Crystal	Method	Δμ at which the surface clears [eV]	Averaged surface stress [N/m]	Distance in Δμ to the closest phase boundary [eV]	Energy of the segregated relative to the unsegregated state [eV]
Sn impurity in the Si(001) surface at F chemical potential Δμ = −0.19 eV	VASP (PBE)	-0.626	0.238	0.11	-0.0948